Computed values

CuAl3P2Se2 (P-4m2), N on Se's site; r2SCAN with HSE06 band edges (remark: further charges may be stable); unpaired electrons (charge 0) 1; unpaired electrons (charge -1) 0.00
Cd4TeSe2S (I-42m), V on Cd's site; r2SCAN+rVV10 with HSE06 band edges; unpaired electrons (charge +1) 2; unpaired electrons (charge 0) 3
TiSn7O16 (Immm, orthorhombic), F_O defect, Wyckoff position 8l (0, 0.19, 0.12); r2SCAN with HSE06 band edges (remark: further charges may be stable); unpaired electrons (charge +1) 0.00; unpaired electrons (charge 0) 1
diamond cubic elemental silicon (Fd-3m, cubic), C_i defect; r2SCAN with HSE06 band edges; unpaired electrons (charge +1) 1; unpaired electrons (charge 0) 0.00; unpaired electrons (charge -1) 1